Calculated properties

| crystal | space group | case | theory | remark | result |
|---|---|---|---|---|---|
| AlN:Hf with compensating cation vacancies, layered hexagonal with the layers fixed flat, cation-site fractions 6.25% Hf and 2.08% vacant | - | clamped to the wurtzite phase's (0001) plane at +3% biaxial strain, one quasi-random Al44Hf3N48 cell | DFT (PBEsol) | not checked against measurements | unit-cell dimension a 3.242 Å; lattice parameter c 4.322 Å |
| La diffusion along the Σ5(210)[001] STGB in fcc Rh | - | - | RPBE | the same calculation in r2SCAN missed its lab check | segregation energy, E_seg, with respect to the most stable bulk site in Rh (negative for attraction) -3.11 eV |
| thermal ALD of CuAl on Al/Cu-terminated η2-CuAl(001) (axes b < c < a) from [Cu(iPr-amd)]2, then AlH3(N(CH3)3) | - | doses: 10 Pa for 2 s then 100 Pa for 10 s, with 5 s purges, iPr-amd: N,N'-diisopropylacetamidinate | a mean-field microkinetic model on RPBE//rev-vdW-DF2 (worse than guessing on published processes) | this model missed its lab check; growth from the precursor alone may be false; the precursor already loosens a ligand as it lands; the model has no sink for the precursor's carbon, so any that stays limits growth; the cycles deposit an excess of the co-reactant's metal; the co-reactant alone keeps depositing its own metal | net Al GPC at 100 °C 1300 atoms/nm²; net Cu GPC at 100 °C 0.068 atoms/nm² |
| a free-standing (010) film of 6 cation layers cut from polar orthorhombic (Pca21) Hf0.5Zr0.5O2 | - | polar axis c, Hf and Zr in alternate planes, with 3 H2O taken up on each face per 27 Å² cell | PBEsol on r²SCAN+rVV10 geometries | the same calculation in r2SCAN+rVV10 missed its lab check | surface formation energy (mean of both faces, relative to the crystal and free H2O at 0 K) -0.58 J/m^2 |
| acid hydrolysis of the Ge–O bond in Ge(OH)₃-OSiH₃ (a cluster model of SiGe oxide) with aqueous H₃O⁺ | - | 2 further explicit waters, etchant at 1 mol/L, associative path | ωB97M-V/C-PCM//B3LYP-D4 | this method missed its lab check; probably too high, as the hydronium must stay beside the bond | Gibbs free energy of association of the separated reactants into the reactant complex at 25 °C 30.1 kJ/mol; free energy of intermediate 1 (adduct) at 25 °C with respect to the separated reactants 41.4 kJ/mol; ΔG of TS2 vs. separated reactants (H transfer, 25 °C) 51.1 kJ/mol; ΔG(separated reactants → adduct Int2) at 25 °C 39.5 kJ/mol; ΔG(TS3, Ge–O cleavage + H transfer) vs. separated reactants at 25 °C 48.0 kJ/mol; Gibbs free energy of the product complex relative to the separated reactants at 25 °C 47.4 kJ/mol |
| all-amorphous Al₂O₃-on-InGaZnO₄ stack | - | added N atom (bonded to 1 Ga at 1.78 Å, 2 Al at 1.83 to 1.95 Å and 1 In at 2.34 Å; 0.2 Å into the amorphous Al2O3 from the interface) at an O vacancy with 2 N in place of 2 O beside it (charge 0; 0.6 Å into the amorphous InGaZnO4 from the interface) in a stack | PBEsol ΔSCF on HSE06 geometries | atoms' shifts narrowly missed their lab check; one small model of the interface; includes a wider rearrangement of the stack | core-level N 1s binding energy (on a scale that puts the mean O 1s line of the amorphous Al2O3 at 531 eV, calibrated to one measured line of each element) 396.59 eV |
| ZrO₂:(Y,Cl) in the polar Pca2₁ phase, 3.12% cation-site Y and 1.56% anion-site Cl | - | stress-free, one quasi-random Zr31YO63Cl cell | DFT (r2SCAN) | not checked against measurements | Hill bulk modulus, B_H 195 GPa; shear modulus (Voigt–Reuss–Hill average) 102 GPa |
| 4H-SiC(0001), with one OH on each top Si atom | - | ordered monolayer of the silanetriol C10H7F17O3Si (O-H* + R-Si(OH)3 → O-Si(OH)2R* + H2O, R = 1H,1H,2H,2H-perfluorodecyl) | rev-vdW-DF2 | this kind of calculation missed its lab check; on the hexagonally stacked one of this polytype's two terraces; the silanes aren't cross-linked; at one density or more, the reference surface relaxed to a lower form | surface coverage that minimizes the energy per molecule (out of 2.44, 3.05 and 3.49) 2.44 molecules/nm² |
| GaF₃(011̄2) at its fivefold site | - | reaction Ga* + 3 F* + CH3SH(g) → Ga vacancy + GaF2(SCH3)(g) + HF(g) at a top Ga atom (originally bonded to 5 F), 2.01 nm² cell | RPBE//r²SCAN+rVV10 | r2SCAN+rVV10 missed its lab check on which materials etch | overall ΔE per removed atom 2.01 eV |
| Ru | P6₃/mmc, No. 194 | ordered alloy with Ir substituting for 1 of 16 Ru atoms, neutral Ru15Ir cell of symmetry P-6m2, in tension along [0001], other stresses relaxed | RPBE | not checked against measurements; earlier instabilities weren't tested; the pure host has one before its peak; too small to tell from the k-mesh's error | ideal tensile strength change (σ_alloy − σ_host)/σ_host -1.8 % |
| m-ZrO₂ | - | Vac_{O}-Al_{Zr}, charge +2, spin 1/2, on the O site with 3 Zr at a mean 2.09 Å, about C1 symmetry, nucleus: Zr with 7 O at 2.04 to 2.28 Å, 4.73 Å from the atom with the most spin | hybrid DFT (HSE06) | the isotropic part is numerically unsure by about 3 MHz; the isotropic part lacks core polarization | ⁹¹Zr isotropic hyperfine coupling constant -3.37 MHz |
| periclase (MgO) | - | Vac_{Mg}-Li_{Mg}, charge -1, spin 1, about C2v symmetry, nucleus: O with 4 Mg at 2.10 to 2.20 Å and 1 Li at 2.22 Å, with the most spin, mean of 2 alike | r²SCAN on HSE06 geometries | - | quadrupolar coupling constant χ of oxygen-17 -12.9 MHz; Voronoi spin population of the atom 0.691 electrons |
| As-substituted beta-Ga₂O₃ (C2/m, Ga-site fraction 1.67%, dopant concentration 6.3×10²⁰ cm⁻³) | - | periodic array of neutral dopants, site beside 6 O, at the undoped r2SCAN lattice, site symmetry m, no spin-orbit coupling | LAK on r²SCAN geometries | not checked against measurements; another form is close in energy, and other methods may prefer it; one dopant per cell can't show mixed charge states | number of free carriers per dopant atom in the host bands 0.00 |
| P on Si's site with added H near the interface of SiO2 on the polar faces of 4H-SiC | - | 3.2 Å into the 4H-SiC from interface 1, the Si face, (0001), of 4H-SiC against SiO2 | hybrid DFT (HSE06) | one site in one model | total spin magnetization in charge state +1 1 μB; peak single-atom spin from Hirshfeld population analysis, on P, in the +1 charge state 0.37 μB |
| cubic Cu | Fm3̄m, No. 225 | fluorine atoms randomly occupying copper lattice sites, 12.0 per 100 lattice sites | DFT (PBEsol) | the lattice partly rebuilt itself on relaxing | electronic density of states at the Fermi energy, N(E_F) 0.26 states/(eV atom) |
| amorphous InZnO_x (In/Zn = 1/2) | - | In atom (bonded to 5 O; 3.61 Å from the defect) at an O vacancy (charge +2; the missing O was bonded to 2 In and 2 Zn; nearest metals Zn at 2.2 Å, In at 2.5 Å, In at 2.6 Å, Zn at 2.7 Å and Zn at 3.1 Å) | DFT (r2SCAN) | not checked against measurements; a learned potential made the glass; without the cell's charged background, about 0.2 eV higher per unit of positive charge; with the core hole its sign may differ | initial-state indium 1s core-electron binding energy minus its mean value in the film without defects 0.07 eV; initial-state contribution to the In 1s binding energy shift, referenced to the same atom with no defect present 0.09 eV |